monoclinic Li₂O₁₁V₄ (C2/m, No. 12); r2SCAN+U+rVV10; volume 15 Å³ per atom
orthorhombic CdSe₄Y₂ (Cmc2₁, No. 36); r2SCAN+rVV10; volume 25 Å³ per atom
triclinic Cl₁₂Ge₄H₄NTl₃ (P1, No. 1); r2SCAN+rVV10; volume 24 Å³ per atom
rhombohedral HfLiMnSc₃Te₈ (R3m, No. 160); r2SCAN; volume 31 Å³ per atom